Computed values

an O vacancy in a stack of monoclinic ZrO2(010) between TiN(001) electrodes (7.2 Å from the electrode's outer plane at interface 1, in the monoclinic ZrO2, at a site bonded to 3 Zr, 9.2×10¹³ per cm²) was studied in r²SCAN (remark: one site in one model; includes a wider rearrangement of the stack; not checked against measurements), where its scavenging energy to move this site's O into the electrode (negative if favourable) (on an inner site of the electrode's N in its middle plane, which is pushed towards the interface or into it) equals 7.54 eV.